| crystal | case | theory | remark | result |
|---|---|---|---|---|
| isolated neutral In–Ba atom pair | for the lowest-energy unrestricted determinant found | scalar-relativistic MP2 | unlike r2SCAN's | twice the total spin projection (2S_z) at 0.6 Å 3; twice the total spin projection (2S_z) at 0.9 Å 3 |
| isolated neutral Ge–Br atom pair | for the lowest-energy unrestricted determinant found | scalar-relativistic r2SCAN | - | twice the total spin projection (2S_z) at 0.25 Å 1; twice the total spin projection (2S_z) at 0.3 Å 1; twice the total spin projection (2S_z) at 0.35 Å 1; twice the total spin projection (2S_z) at 0.4 Å 1; twice the total spin projection (2S_z) at 0.45 Å 1; twice the total spin projection (2S_z) at 0.5 Å 1 |
| isolated neutral Nb–Hg atom pair | for the lowest-energy unrestricted determinant found | scalar-relativistic r2SCAN | - | twice the total spin projection (2S_z) at 1.5 Å 5; twice the total spin projection (2S_z) at 1.6 Å 5; twice the total spin projection (2S_z) at 1.8 Å 5; twice the total spin projection (2S_z) at 2 Å 5; twice the total spin projection (2S_z) at 2.2 Å 5; twice the total spin projection (2S_z) at 2.4 Å 5 |
| an isolated pair of neutral He and Tl atoms | lowest electronic state found, spin-unrestricted | scalar-relativistic LDA | unlike r2SCAN's | twice the total spin projection (2S_z) at 0.4 Å 1; twice the total spin projection (2S_z) at 0.45 Å 1; twice the total spin projection (2S_z) at 0.5 Å 1; twice the total spin projection (2S_z) at 0.6 Å 1 |
| isolated neutral F–Mn atom pair | for the lowest-energy unrestricted determinant found | scalar-relativistic CCSD(T) | unlike r2SCAN's | twice the total spin projection (2S_z) at 0.4 Å 2; twice the total spin projection (2S_z) at 0.6 Å 0.00; twice the total spin projection (2S_z) at 0.7 Å 0.00; twice the total spin projection (2S_z) at 1 Å 0.00 |
| isolated neutral B–W atom pair | for the lowest-energy unrestricted determinant found | scalar-relativistic MP2 | unlike r2SCAN's | twice the total spin projection (2S_z) at 0.8 Å 1; twice the total spin projection (2S_z) at 1.6 Å 1; twice the total spin projection (2S_z) at 1.8 Å 1 |
| isolated neutral V–Mn atom pair | for the lowest-energy unrestricted determinant found | scalar-relativistic CCSD(T) | unlike r2SCAN's | twice the total spin projection (2S_z) at 0.5 Å 0.00 |
| isolated neutral Li–C atom pair | for the lowest-energy unrestricted determinant found | scalar-relativistic r2SCAN | - | twice the total spin projection (2S_z) at 1.2 Å 3; twice the total spin projection (2S_z) at 1.3 Å 3; twice the total spin projection (2S_z) at 1.4 Å 3; twice the total spin projection (2S_z) at 1.5 Å 3 |
| isolated neutral Mg–Y atom pair | for the lowest-energy unrestricted determinant found | scalar-relativistic ωB97M-V | unlike r2SCAN's | twice the total spin projection (2S_z) at 1.5 Å 1; twice the total spin projection (2S_z) at 1.6 Å 1; twice the total spin projection (2S_z) at 1.8 Å 3; twice the total spin projection (2S_z) at 2 Å 3; twice the total spin projection (2S_z) at 2.2 Å 3; twice the total spin projection (2S_z) at 2.6 Å 1 |
| an isolated pair of neutral P and Co atoms | lowest electronic state found, spin-unrestricted | scalar-relativistic ωB97M-V | unlike r2SCAN's | twice the total spin projection (2S_z) at 1.2 Å 0.00; twice the total spin projection (2S_z) at 1.8 Å 2; twice the total spin projection (2S_z) at 2 Å 2 |
| isolated neutral Cu–Re atom pair | for the lowest-energy unrestricted determinant found | scalar-relativistic PBE0 | unlike r2SCAN's | twice the total spin projection (2S_z) at 1.2 Å 2 |
| free pair of neutral aluminum atoms | for the lowest-energy unrestricted determinant found | scalar-relativistic MP2 | unlike r2SCAN's | twice the total spin projection (2S_z) at 0.15 Å 0.00 |
| isolated neutral Ta–Tl atom pair | for the lowest-energy unrestricted determinant found | scalar-relativistic r2SCAN | spin-contaminated, so the true ground state's may differ | twice the total spin projection (2S_z) at 0.9 Å 2; twice the total spin projection (2S_z) at 1 Å 2 |
| an isolated pair of neutral H and Fe atoms | lowest electronic state found, spin-unrestricted | scalar-relativistic r2SCAN | - | twice the total spin projection (2S_z) at 0.25 Å 3; twice the total spin projection (2S_z) at 0.3 Å 3; twice the total spin projection (2S_z) at 0.35 Å 3; twice the total spin projection (2S_z) at 0.4 Å 3; twice the total spin projection (2S_z) at 0.45 Å 3; twice the total spin projection (2S_z) at 0.5 Å 3 |
| isolated neutral Fe–As atom pair | for the lowest-energy unrestricted determinant found | scalar-relativistic r2SCAN | - | twice the total spin projection (2S_z) at 1.2 Å 1; twice the total spin projection (2S_z) at 1.3 Å 1; twice the total spin projection (2S_z) at 1.4 Å 1; twice the total spin projection (2S_z) at 1.5 Å 1; twice the total spin projection (2S_z) at 1.6 Å 1; twice the total spin projection (2S_z) at 1.8 Å 5 |
| isolated neutral Te–Tl atom pair | for the lowest-energy unrestricted determinant found | scalar-relativistic PBE0 | unlike r2SCAN's | twice the total spin projection (2S_z) at 0.6 Å 3 |
| isolated neutral He–Nb atom pair | for the lowest-energy unrestricted determinant found | scalar-relativistic r2SCAN | - | twice the total spin projection (2S_z) at 1.3 Å 5; twice the total spin projection (2S_z) at 1.4 Å 5; twice the total spin projection (2S_z) at 1.5 Å 5; twice the total spin projection (2S_z) at 1.6 Å 5; twice the total spin projection (2S_z) at 1.8 Å 5; twice the total spin projection (2S_z) at 2 Å 5 |
| isolated neutral F–Si atom pair | for the lowest-energy unrestricted determinant found | scalar-relativistic r2SCAN | - | twice the total spin projection (2S_z) at 0.1 Å 3; twice the total spin projection (2S_z) at 0.125 Å 3; twice the total spin projection (2S_z) at 0.15 Å 1; twice the total spin projection (2S_z) at 0.2 Å 1; twice the total spin projection (2S_z) at 0.25 Å 1; twice the total spin projection (2S_z) at 0.3 Å 1 |
| isolated neutral Xe–Ta atom pair | for the lowest-energy unrestricted determinant found | scalar-relativistic r2SCAN | - | twice the total spin projection (2S_z) at 1 Å 1; twice the total spin projection (2S_z) at 1.1 Å 1; twice the total spin projection (2S_z) at 1.2 Å 1; twice the total spin projection (2S_z) at 1.3 Å 1; twice the total spin projection (2S_z) at 1.4 Å 1; twice the total spin projection (2S_z) at 1.5 Å 3 |
| isolated neutral Cu–Hg atom pair | for the lowest-energy unrestricted determinant found | scalar-relativistic r2SCAN | - | twice the total spin projection (2S_z) at 0.8 Å 1; twice the total spin projection (2S_z) at 0.9 Å 1; twice the total spin projection (2S_z) at 1 Å 3; twice the total spin projection (2S_z) at 1.1 Å 1; twice the total spin projection (2S_z) at 1.2 Å 1; twice the total spin projection (2S_z) at 1.3 Å 1 |
| isolated neutral Sr–Ta atom pair | for the lowest-energy unrestricted determinant found | scalar-relativistic r2SCAN | - | twice the total spin projection (2S_z) at 1.4 Å 3; twice the total spin projection (2S_z) at 1.5 Å 3; twice the total spin projection (2S_z) at 1.6 Å 3; twice the total spin projection (2S_z) at 1.8 Å 5; twice the total spin projection (2S_z) at 2 Å 5; twice the total spin projection (2S_z) at 2.2 Å 5 |
| isolated neutral Mn–In atom pair | for the lowest-energy unrestricted determinant found | scalar-relativistic Hartree-Fock | unlike r2SCAN's | twice the total spin projection (2S_z) at 0.3 Å 0.00; twice the total spin projection (2S_z) at 0.5 Å 2; twice the total spin projection (2S_z) at 0.6 Å 2; twice the total spin projection (2S_z) at 0.7 Å 2; twice the total spin projection (2S_z) at 0.9 Å 2; twice the total spin projection (2S_z) at 1.1 Å 6 |
| isolated neutral Mn–Cs atom pair | for the lowest-energy unrestricted determinant found | scalar-relativistic Hartree-Fock | unlike r2SCAN's | twice the total spin projection (2S_z) at 2.6 Å 8; twice the total spin projection (2S_z) at 2.8 Å 6; twice the total spin projection (2S_z) at 3 Å 6; twice the total spin projection (2S_z) at 3.25 Å 6 |
| free pair of neutral tin atoms | for the lowest-energy unrestricted determinant found | scalar-relativistic r2SCAN | spin-contaminated, so the true ground state's may differ | twice the total spin projection (2S_z) at 0.9 Å 0.00 |
| isolated neutral H–Sn atom pair | for the lowest-energy unrestricted determinant found | scalar-relativistic PBE0 | unlike r2SCAN's | twice the total spin projection (2S_z) at 0.8 Å 1 |
| isolated neutral C–Xe atom pair | for the lowest-energy unrestricted determinant found | scalar-relativistic r2SCAN | - | twice the total spin projection (2S_z) at 0.45 Å 2; twice the total spin projection (2S_z) at 0.5 Å 2; twice the total spin projection (2S_z) at 0.6 Å 0.00; twice the total spin projection (2S_z) at 0.7 Å 0.00; twice the total spin projection (2S_z) at 0.8 Å 0.00; twice the total spin projection (2S_z) at 0.9 Å 2 |
| isolated neutral Mn–Co atom pair | for the lowest-energy unrestricted determinant found | scalar-relativistic PBE0 | unlike r2SCAN's | twice the total spin projection (2S_z) at 2 Å 8 |
| isolated neutral H–K atom pair | for the lowest-energy unrestricted determinant found | scalar-relativistic ωB97M-V | unlike r2SCAN's | twice the total spin projection (2S_z) at 0.2 Å 0.00; twice the total spin projection (2S_z) at 0.25 Å 0.00 |
| isolated neutral Ca–Hf atom pair | for the lowest-energy unrestricted determinant found | scalar-relativistic r2SCAN | - | twice the total spin projection (2S_z) at 0.7 Å 2; twice the total spin projection (2S_z) at 0.8 Å 2; twice the total spin projection (2S_z) at 0.9 Å 2; twice the total spin projection (2S_z) at 1 Å 0.00; twice the total spin projection (2S_z) at 1.1 Å 2; twice the total spin projection (2S_z) at 1.2 Å 4 |
| an isolated pair of neutral Al and Pt atoms | lowest electronic state found, spin-unrestricted | scalar-relativistic MP2 | unlike r2SCAN's | twice the total spin projection (2S_z) at 1 Å 1 |
| isolated neutral Ge–Rb atom pair | for the lowest-energy unrestricted determinant found | scalar-relativistic LDA | unlike r2SCAN's | twice the total spin projection (2S_z) at 0.5 Å 1; twice the total spin projection (2S_z) at 2.2 Å 1 |
| isolated neutral Ba–Pt atom pair | for the lowest-energy unrestricted determinant found | scalar-relativistic Hartree-Fock | unlike r2SCAN's | twice the total spin projection (2S_z) at 0.7 Å 4; twice the total spin projection (2S_z) at 0.9 Å 2 |